Simulation summary

Q: What does r²SCAN on r²SCAN+rVV10 geometries give for a surface Ir atom (bonded to H and 9 Ir, and to Si of the adsorbate; 0.2 Å above the adsorbate-free surface's top heavy atom) beside the adsorbed product of the step SiH2Cl* → SiH2* + Cl* (earlier: SiH2Cl2 dissociates at its bond to Cl) on Ir(111) (clean surface) (adsorption density 0.98 nm⁻²) (remark: one H had left the Si atom beforehand, which the equation doesn't show; the product may have lower forms)?
A: The net Bader charge of the iridium atom in the ground state is -0.34 e and the QTAIM charge of Ir in the presence of the core hole, including the hole's charge is -0.47 e.